Simulation summary

amorphous Ga-Zn-O with Ga:Zn = 1:5, Zn atom (bonded to 4 O; 3.11 Å from the defect) at interstitial H (charge -1; as H on metal; nearest metals Ga at 1.6 Å, Zn at 2.0 Å, Zn at 2.8 Å, Zn at 2.9 Å and Zn at 3.1 Å) / r²SCAN (remark: such values missed their lab check; a learned potential made the glass; usually not the lowest form at this charge; includes a lasting rearrangement of the glass) / C_Q (e²qQ/h) of ⁶⁷Zn 30.4 MHz / η (EFG) 0.51
amorphous Ga2O3, O atom (bonded to 3 Ga at 1.87 to 1.94 Å), no defects, quench #3 / LAK on r2SCAN geometries (remark: such values missed their lab check; a learned potential made the glass) / electric quadrupole coupling constant C_Q of the O-17 nucleus 6.34 MHz
TaCpN(CO) adsorbed on N-terminated ε-TaN(10-11) / r2SCAN+rVV10//rev-vdW-DF2 (remark: the same calculation in rev-vdW-DF2 missed its lab check) / reaction energy of formation from solid tantalum and the gases CH4, H2O, NH3 and H2 3.92 eV
amorphous InGaZnO4, Zn atom (bonded to 4 O at 1.89 to 1.99 Å), defect-free, quenched sample 4 / r2SCAN with semicore states (remark: such values missed their lab check; a learned potential made the glass) / C_Q (e²qQ/h) of ⁶⁷Zn 22.3 MHz